Simulation summary

Ag5(PO4)Te in P4/nmm, (001) surface, ending in Te over 4 Ag, from the bulk band edges
functional: DFT-r2SCAN
EA: 4.4 eV

FeSi$_2$ in #64, (100)-oriented surface, terminated by Fe over 4 Si, from the bulk band edges
functional: DFT-HSE06
EA: 3.1 eV